Calculated properties

monoclinic Mg₂TlAl₂ (P2/m) was studied in DFT-LDA, where its calculated bandgap energy equals 0.0 eV.
Within HSE12, orthorhombic AgCNSe (Pnnm) (+2.4% biaxial strain in the (010) plane) is found to have a calculated bandgap energy of 3.4 eV.
trigonal TaPtSe₂Te₂ (P3̄m1) was studied in HSE, where its calculated bandgap energy equals 0.0 eV.
monoclinic Li₂HfZr₃N₆ (Cm) (at 4 GPa) was studied in HSE, where its calculated bandgap energy equals 2.8 eV.
Within r2SCANh, monoclinic In₃GaTeSe₃ (Pm) (Pm order with 33% unlike pairs) (remark: doubtful) is found to have a calculated bandgap energy of 0.8 eV.
cubic TiCo₄Cu (F4̄3m) (on the lattice of TiCo4Pt) was studied in PBEsol+DMFT, where its calculated bandgap energy equals 0.0 eV.
orthorhombic ScPd₂Ga (Cmcm) was studied in HSE12s, where its calculated bandgap energy equals 0.0 eV.
tetragonal TiGeSe (P4/nmm) (+0.5% uniaxial strain along [100]) was studied in HSE, where its calculated bandgap energy equals 0.0 eV.